When V_As+O near the interface of Al2O3 and As-terminated In0.5Ga0.5As(001) (1.1 Å into the In0.5Ga0.5As from interface 1, the upper As-terminated (001) face of In0.5Ga0.5As against Al2O3) is calculated with DFT-HSE06 (remark: one site in one model; includes a wider rearrangement of the stack; this method missed its lab check), the (+1/-1) charge transition level above the VBM of In0.5Ga0.5As is 0.32 eV.